Computed values

Crystal, Symmetry, Case, Functional, Computed band gap [eV]
orthorhombic Sn₃Si₆C, "Imm2, No. 44", -, WC, 0.0
monoclinic NbOCl₂, "C2/m, No. 12", -, HSE06, 1.7
monoclinic ordered Zr₀.₅Ti₀.₅N, "C2, No. 5", -4.5% biaxial strain parallel to (010), HSE06, 0.0
CaZnGa3, I-4m2, -, r²SCAN+SOC, 0.0